First-principles data

We ran r²SCAN on Cs2TiH6 (space group R32) and found that its change of the mean refractive index with pressure is 94.12 10⁻³ per GPa and its largest Brillouin figure n⁷p²/ρv is 694.7 10⁻⁹ m² s/kg.
When Na2(NO3)Cl (space group P2/c) is calculated with r2SCAN+rVV10, the change of the mean refractive index with pressure is 11.70 10⁻³ per GPa, the largest stress-optic coefficient is 8.4 per TPa, the largest acousto-optic figure of merit for longitudinal sound is 4.52 10⁻¹⁵ s³/kg and the largest Brillouin figure n⁷p²/ρv is 138.5 10⁻⁹ m² s/kg.
When LiMgAsO4 (space group Pnma) is calculated with r2SCAN+rVV10, the change of the mean refractive index with pressure is 2.37 10⁻³ per GPa, the largest stress-optic coefficient is 2.22 per TPa, the largest acousto-optic figure of merit for longitudinal sound is 0.50 10⁻¹⁵ s³/kg and the largest Brillouin figure n⁷p²/ρv is 35.7 10⁻⁹ m² s/kg.
We ran r²SCAN on Cs3HgCl5 (space group I4/mcm) and found that its change of the mean refractive index with pressure is 44.17 10⁻³ per GPa, its largest stress-optic coefficient is 7.41 per TPa, its largest acousto-optic figure of merit for longitudinal sound is 34.55 10⁻¹⁵ s³/kg and its largest Brillouin figure n⁷p²/ρv is 256.5 10⁻⁹ m² s/kg.
When HgPdF6 (space group R-3) is calculated with r2SCAN+rVV10, the change of the mean refractive index with pressure is 7.96 10⁻³ per GPa, the largest stress-optic coefficient is 81.98 per TPa, the largest acousto-optic figure of merit for longitudinal sound is 16.23 10⁻¹⁵ s³/kg and the largest Brillouin figure n⁷p²/ρv is 235 10⁻⁹ m² s/kg.
When CsNbF6 (space group R-3) is calculated with r2SCAN+rVV10, the change of the mean refractive index with pressure is 24.68 10⁻³ per GPa, the largest acousto-optic figure of merit for longitudinal sound is 17.45 10⁻¹⁵ s³/kg and the largest Brillouin figure n⁷p²/ρv is 162 10⁻⁹ m² s/kg.
When Ba(SeH)2 (space group P-1) is calculated with r2SCAN+rVV10, the change of the mean refractive index with pressure is 47.85 10⁻³ per GPa, the largest acousto-optic figure of merit for longitudinal sound is 149.87 10⁻¹⁵ s³/kg and the largest Brillouin figure n⁷p²/ρv is 1476 10⁻⁹ m² s/kg.
We ran r2SCAN+rVV10 on CsSbSe2 (space group P2_1/c) and found that its change of the mean refractive index with pressure is 184.74 10⁻³ per GPa, its largest acousto-optic figure of merit for longitudinal sound is 1054.91 10⁻¹⁵ s³/kg and its largest Brillouin figure n⁷p²/ρv is 4325 10⁻⁹ m² s/kg.
We ran r2SCAN+rVV10 on vacancy-ordered double perovskite Cs2SnBr6 and found that its change of the mean refractive index with pressure is 60.24 10⁻³ per GPa, its largest stress-optic coefficient is 27.2 per TPa, its largest acousto-optic figure of merit for longitudinal sound is 89.76 10⁻¹⁵ s³/kg and its largest Brillouin figure n⁷p²/ρv is 562.7 10⁻⁹ m² s/kg.
When K2MgH4 (space group I4/mmm) is calculated with r²SCAN, the change of the mean refractive index with pressure is 7.05 10⁻³ per GPa, the largest stress-optic coefficient is 9.04 per TPa, the largest acousto-optic figure of merit for longitudinal sound is 1.43 10⁻¹⁵ s³/kg and the largest Brillouin figure n⁷p²/ρv is 76.8 10⁻⁹ m² s/kg.
When KAuF6 (space group R-3) is calculated with r²SCAN, the change of the mean refractive index with pressure is 30.35 10⁻³ per GPa, the largest stress-optic coefficient is 12.4 per TPa and the largest acousto-optic figure of merit for longitudinal sound is 23.45 10⁻¹⁵ s³/kg.
When Pb5SiO4(PO4)2 (space group P2_1/m) is calculated with r2SCAN+rVV10, the change of the mean refractive index with pressure is 12.02 10⁻³ per GPa, the largest stress-optic coefficient is 7.5 per TPa, the largest acousto-optic figure of merit for longitudinal sound is 11.72 10⁻¹⁵ s³/kg and the largest Brillouin figure n⁷p²/ρv is 215 10⁻⁹ m² s/kg.
When NaAlSe2 (space group I4/mcm) is calculated with r2SCAN+rVV10, the change of the mean refractive index with pressure is 23.16 10⁻³ per GPa, the largest stress-optic coefficient is 27.84 per TPa, the largest acousto-optic figure of merit for longitudinal sound is 27.8 10⁻¹⁵ s³/kg and the largest Brillouin figure n⁷p²/ρv is 729 10⁻⁹ m² s/kg.
We ran r²SCAN on Zn2PCl (space group I-42d) and found that its change of the mean refractive index with pressure is 9.56 10⁻³ per GPa, its largest stress-optic coefficient is 47.09 per TPa, its largest acousto-optic figure of merit for longitudinal sound is 9.32 10⁻¹⁵ s³/kg and its largest Brillouin figure n⁷p²/ρv is 334.4 10⁻⁹ m² s/kg.
When Sr2H2Se (space group I4/mmm) is calculated with r²SCAN, the change of the mean refractive index with pressure is 7.36 10⁻³ per GPa, the largest stress-optic coefficient is 3.64 per TPa, the largest acousto-optic figure of merit for longitudinal sound is 3.00 10⁻¹⁵ s³/kg and the largest Brillouin figure n⁷p²/ρv is 118.9 10⁻⁹ m² s/kg.
When TlSe-type KInS2 (space group I4/mcm) is calculated with r2SCAN+rVV10, the change of the mean refractive index with pressure is 26.55 10⁻³ per GPa, the largest stress-optic coefficient is 22 per TPa, the largest acousto-optic figure of merit for longitudinal sound is 29.1 10⁻¹⁵ s³/kg and the largest Brillouin figure n⁷p²/ρv is 662.5 10⁻⁹ m² s/kg.
We ran r2SCAN+rVV10 on RbYSe2 (space group R-3m) and found that its change of the mean refractive index with pressure is 14.02 10⁻³ per GPa, its largest stress-optic coefficient is 10.1 per TPa, its largest acousto-optic figure of merit for longitudinal sound is 8.06 10⁻¹⁵ s³/kg and its largest Brillouin figure n⁷p²/ρv is 298.9 10⁻⁹ m² s/kg.
When Tl3PO3S (space group P6_3) is calculated with r2SCAN+rVV10, the change of the mean refractive index with pressure is 110.16 10⁻³ per GPa, the largest acousto-optic figure of merit for longitudinal sound is 461.4 10⁻¹⁵ s³/kg and the largest Brillouin figure n⁷p²/ρv is 2728.6 10⁻⁹ m² s/kg.
We ran r2SCAN+rVV10 on Na2LiNbS4 (space group I-4) and found that its change of the mean refractive index with pressure is 32.90 10⁻³ per GPa, its largest stress-optic coefficient is 28.6 per TPa, its largest acousto-optic figure of merit for longitudinal sound is 35.31 10⁻¹⁵ s³/kg and its largest Brillouin figure n⁷p²/ρv is 764.4 10⁻⁹ m² s/kg.
When CaPbTi2O6 (space group Amm2) is calculated with r2SCAN+rVV10, the change of the mean refractive index with pressure is 28.87 10⁻³ per GPa, the largest stress-optic coefficient is 7.6 per TPa, the largest acousto-optic figure of merit for longitudinal sound is 31.92 10⁻¹⁵ s³/kg and the largest Brillouin figure n⁷p²/ρv is 818.5 10⁻⁹ m² s/kg.
When LiZnPS4 (space group I-4) is calculated with r2SCAN+rVV10, the change of the mean refractive index with pressure is 20.08 10⁻³ per GPa, the largest stress-optic coefficient is 41.8 per TPa, the largest acousto-optic figure of merit for longitudinal sound is 20.31 10⁻¹⁵ s³/kg and the largest Brillouin figure n⁷p²/ρv is 813.4 10⁻⁹ m² s/kg.
When high-temperature monoclinic BiPO4 is calculated with r2SCAN+rVV10, the change of the mean refractive index with pressure is 9.16 10⁻³ per GPa, the largest stress-optic coefficient is 26.5 per TPa, the largest acousto-optic figure of merit for longitudinal sound is 30.32 10⁻¹⁵ s³/kg and the largest Brillouin figure n⁷p²/ρv is 373.8 10⁻⁹ m² s/kg.
We ran r2SCAN+rVV10 on CsCl-type RbH and found that its change of the mean refractive index with pressure is 20.17 10⁻³ per GPa, its largest stress-optic coefficient is 11.1 per TPa, its largest acousto-optic figure of merit for longitudinal sound is 8.20 10⁻¹⁵ s³/kg and its largest Brillouin figure n⁷p²/ρv is 134.4 10⁻⁹ m² s/kg.
When K3Ag3As2 (space group R-3m) is calculated with r2SCAN+rVV10, the change of the mean refractive index with pressure is 45.47 10⁻³ per GPa, the largest stress-optic coefficient is 60.2 per TPa, the largest acousto-optic figure of merit for longitudinal sound is 153.99 10⁻¹⁵ s³/kg and the largest Brillouin figure n⁷p²/ρv is 1510.1 10⁻⁹ m² s/kg.
When Cs2GeBrCl3 (space group Aem2) is calculated with r2SCAN+rVV10, the change of the mean refractive index with pressure is 141.07 10⁻³ per GPa, the largest stress-optic coefficient is 154.15 per TPa, the largest acousto-optic figure of merit for longitudinal sound is 1170.6 10⁻¹⁵ s³/kg and the largest Brillouin figure n⁷p²/ρv is 13727.2 10⁻⁹ m² s/kg.
When CsBiS2 (space group R-3m) is calculated with r2SCAN+rVV10, the change of the mean refractive index with pressure is 9.63 10⁻³ per GPa, the largest stress-optic coefficient is 51.81 per TPa, the largest acousto-optic figure of merit for longitudinal sound is 28.3 10⁻¹⁵ s³/kg and the largest Brillouin figure n⁷p²/ρv is 800.4 10⁻⁹ m² s/kg.
We ran r2SCAN+rVV10 on NaLi2InP2 (space group I-42d) and found that its change of the mean refractive index with pressure is -11.51 10⁻³ per GPa, its largest stress-optic coefficient is 39.96 per TPa, its largest acousto-optic figure of merit for longitudinal sound is 25.78 10⁻¹⁵ s³/kg and its largest Brillouin figure n⁷p²/ρv is 141.7 10⁻⁹ m² s/kg.
We ran r2SCAN+rVV10 on Cs2BrCl5 (space group Pmc21) and found that its change of the mean refractive index with pressure is 53.84 10⁻³ per GPa, its largest acousto-optic figure of merit for longitudinal sound is 134.25 10⁻¹⁵ s³/kg and its largest Brillouin figure n⁷p²/ρv is 1629.5 10⁻⁹ m² s/kg.
We ran r2SCAN+rVV10 on RbSrPSe2S2 (space group Pnma) and found that its change of the mean refractive index with pressure is 37.01 10⁻³ per GPa, its largest stress-optic coefficient is 25.4 per TPa, its largest acousto-optic figure of merit for longitudinal sound is 66 10⁻¹⁵ s³/kg and its largest Brillouin figure n⁷p²/ρv is 1069.5 10⁻⁹ m² s/kg.
We ran r2SCAN+rVV10 on Cs2Se3S2 (space group Cm) and found that its change of the mean refractive index with pressure is 46.88 10⁻³ per GPa, its largest stress-optic coefficient is 202.66 per TPa, its largest acousto-optic figure of merit for longitudinal sound is 417.43 10⁻¹⁵ s³/kg and its largest Brillouin figure n⁷p²/ρv is 4366 10⁻⁹ m² s/kg.
When K2NaGaP2 (space group Ibam) is calculated with r2SCAN+rVV10, the change of the mean refractive index with pressure is -6.50 10⁻³ per GPa, the largest stress-optic coefficient is 28.3 per TPa, the largest acousto-optic figure of merit for longitudinal sound is 11.89 10⁻¹⁵ s³/kg and the largest Brillouin figure n⁷p²/ρv is 104.3 10⁻⁹ m² s/kg.
We ran r2SCAN+rVV10 on RbBSe2 (space group C2/c) and found that its change of the mean refractive index with pressure is 44.73 10⁻³ per GPa, its largest stress-optic coefficient is 37.6 per TPa, its largest acousto-optic figure of merit for longitudinal sound is 91.08 10⁻¹⁵ s³/kg and its largest Brillouin figure n⁷p²/ρv is 1093.4 10⁻⁹ m² s/kg.